NiTlCsF6 [Imma] was studied in r2SCAN+U, where its effective mass of electrons along the crystallographic b axis equals 0.74 m_0, its effective electron mass in the a direction equals 0.90 m_0 and its c-axis electron effective mass equals 1.0 m_0.